First-principles data

When monoclinic CsBaRhO3 in C2/m, monoclinic is calculated with r²SCAN shifted to the HSE06 gap, the refractive index at 589 nm at 3° to the c axis is 2.02, the principal refractive index at 589 nm approximately along b* is 2.46 and the RI at 589 nm (almost normal to the bc plane) is 2.49.
We ran r²SCAN+rVV10 shifted to the HSE06 gap on triclinic KCuI2Br6 in P-1, triclinic and found that its principal refractive index at 589 nm (28° from b) is 1.17, its refractive index at 589 nm for light polarized at 54° to a is 1.76 and its refractive index at 589 nm for light polarized at 36° to a is 2.58.